[r2SCAN+rVV10] yttrium telluride Y3Te4 (space group Pm-3m, no. 221), (100) surface: surface energy = 0.56 J/m2
[HSE06] cubic zirconium oxide sulfide: theoretical band gap = 3.55 eV
[r2SCAN] Ti3BeB4C (space group P-6m2, no. 187): shear modulus = 251 GPa, Young's modulus = 564 GPa
[r2SCAN] Mg2CoRhO6 (space group R3): largest atomic moment = 0.62 μB, magnetisation = 0.24 T, size of the spin polarisation at Fermi level = 100 %, lead of parallel spins over the best other order = 22 meV per magnetic atom
[r2SCAN] VO(SO4) (vanadium oxysulfate) (space group P2_1/c, no. 14): magnetic moment = 0.14 μB/atom
[r2SCAN+U] Nd2CuO4 (neodymium copper oxide) (space group Cmce, no. 64): shear modulus = 65 GPa, Young's modulus = 169 GPa
[r2SCAN] Ba3La4O9 (space group R3), (02-27) surface: surface energy = 0.73 J/m2
[r2SCAN+rVV10, for the best-conducting or the mean polarisation] Sr3DyO4 (space group C2/m): energy of the lowest plasmon for the best-conducting or the mean polarisation = 2.19 eV
[r2SCAN] YAl(BO3)2 (space group R-3, no. 148): electronic permittivity by r2SCAN = 3.16
[PBEsol+DMFT at 600 K with no U on the anions, paramagnetic, at long wavelengths] CoFe3Rh8O16 (space group P-4m2), double counting: following, bands: pbesol, kelvin: 600, wavelength: 633: long-wave refractive index by DMFT = 2.93
[r2SCAN] zinc lead nitride Zn2PbN (space group P6_3/mmc, no. 194): root-mean-square Fermi velocity = 7.48 10⁵ m/s, plasma frequency along a = 6.64 eV, plasma frequency along b = 6.64 eV, plasma frequency along c = 2.96 eV
[r2SCAN with spin-orbit coupling] CaPdO2 (space group P4/mmm): inversion energy by r2SCAN (negative if inverted) = 0.08 eV